Calculated properties

reactant complex of the gas-phase abstraction Ti(CH3)2Cp2 + Cl → Ti(CH2)(CH3)Cp2 + HCl, total electron spin 1/2 by ωB97X-D3(BJ) → relative entropy at 298 K and 1 bar (vs. separated reactants) -111.9 J/(mol K), length of the additional C-Cl bond between the two reactants 2.83 Å, bond order (Mayer) of the additional C···Cl bonding interaction between the reactants 0.19, sum of Hirshfeld charges on the atoms of the first reactant 0.27 e, net spin population (α − β) on the first reactant moiety 0.56
exit-channel complex of the protolysis Mo(CH2CHCH2)4(g) + HI(g) → Mo(CH2CHCH2)3I(g) + CH3CHCH2(g), calculated as a singlet by ωB97X-D3(BJ) → relative entropy at 298 K and 1 bar (vs. separated reactants) -78.0 J/(mol K), sum of Hirshfeld charges on the atoms of the first reactant 0.21 e
the product complex of the gas-phase abstraction Al(CH3CH(CH3)O)(CH3)2 + O → Al(CH3CH(CH2)O)(CH3)2 + OH, triplet by ωB97X-D3(BJ) → relative entropy at 298 K and 1 bar (vs. separated reactants) -112.1 J/(mol K), length of the additional Al-O bond between the two reactants 1.72 Å, bond order (Mayer) of the additional Al···O bonding interaction between the reactants 1.19, sum of Hirshfeld charges on the atoms of the first reactant 0.43 e, net spin population (α − β) on the first reactant moiety 1.96
gas-phase adduct of MoI4 with CH3OH preceding oxidative addition to form MoH(CH3O)I4, spin multiplicity 3 by ωB97X-D3(BJ) → relative entropy at 298 K and 1 bar (vs. separated reactants) -142.5 J/(mol K), sum of Hirshfeld charges on the atoms of the first reactant -0.16 e, net spin population (α − β) on the first reactant moiety 1.96